Computed values

At the PET-OMat-S (machine-learned potential) level, Cs4Sr4P2BiAs (I4mm) shows a bulk modulus K of 16 GPa.

At the PBEsol level, Fr2Rb4I5Br (C2/m) shows an electron effective mass m* of 0.32 m₀.

According to rev-vdW-DF2, LuCuSe2 (R-3m) has a formation energy of -1.06 eV/atom.

According to HSE06, BaMgZn2 (Amm2) has a bulk modulus K of 25 GPa.

At the HSE06 level, Ba3Sr3As2PBr3 (Cm) (ε_biax = +3.6% in the (010) plane) shows a calculated bandgap energy of 2.02 eV.

At the PBEsol level, YIrCoO6 (P312) (remark: not the ground state) shows a lowest zone-centre optic mode frequency (negative when imaginary) of 140.3 cm^-1.

According to vdW-DF2, CdLa3O (Pm-3m) (remark: doubtful) has an average DOS within approximately ±0.2 eV of the Fermi level of 0.769 states/eV per atom.

At the LDA level, Rb2AuI (R-3m) shows a formation energy of -0.92 eV/atom.